{"compound": "hydroxylated monoclinic HfO2(-111), with 2.3 terminal OH and 2.3 bridging OH per nm²", "system": "reaction O-[C3H9Si]* + HfCl4 → O-HfCl3* + [C3H9Si]Cl at a full inhibitor layer of (dimethylamino)trimethylsilane (bound by SiMe3(NMe2) + H* → SiC3H9* + C2H7N; 3.1 per nm²), less one molecule per cell,, 1.31 nm² cell, gas at 10 Pa", "method": "transition-state theory on optB88-vdW//r2SCAN+rVV10", "remark": "not checked against measurements; the reference layer relaxed to a lower form; with estimated vibrations", "base-10 logarithm of the unimolecular rate constant from the adsorbed state in s⁻¹ at 250 °C": -0.3}